Calculated properties

Compound & Symmetry & measured & Functional & Result \\
\hline
Sr2MnNi3As4 & P-4m2 & - & DFT-r2SCAN & magnetisation 0.25 T; spin polarisation at Fermi level 13 % \\
Y$_5$Ir$_2$Bi & I4/mcm, No. 140 & - & DFT-r2SCAN & magnetisation 0.022 T; spin polarisation at Fermi level -4 % \\
ZrCoGa & P-62m & - & DFT-r2SCAN & magnetisation 0.070 T; spin polarisation at Fermi level 6 % \\
EuK3P2S8 & P2_1 & - & r²SCAN+rVV10 & magnetisation 0.20 T; spin polarisation at Fermi level 84 % \\
NbV$_3$Mo & C2/m, No. 12 & - & DFT-r2SCAN & magnetisation 0.047 T; spin polarisation at Fermi level 10 % \\
AgCrNpO$_6$ & P-31c, No. 163 & - & r²SCAN+U & magnetisation 0.21 T; spin polarisation at Fermi level 100 % \\
La$_3$PuO$_6$Cl$_3$ & P2$_1$, No. 4 & - & r²SCAN+U & magnetisation 0.10 T \\
Y$_2$PdSn$_2$ & C2/m, No. 12 & - & DFT-r2SCAN & magnetisation 0.048 T; spin polarisation at Fermi level 49 % \\
Y$_2$Fe$_{14}$B & P4$_2$/mnm, No. 136 & saturation magnetisation = 1.4 T (300 K) & DFT-r2SCAN & magnetisation 1.69 T; spin polarisation at Fermi level -6 % \\
MnNpSe$_4$ & P2/m, No. 10 & - & r²SCAN+rVV10 & magnetisation 0.46 T \\
RbAgNpCl$_6$ & P-31c, No. 163 & - & r²SCAN+U & magnetisation 0.11 T \\
Na$_2$CdRh$_2$O$_6$ & C2/m, No. 12 & - & DFT-r2SCAN & magnetisation 0.17 T; spin polarisation at Fermi level -100 % \\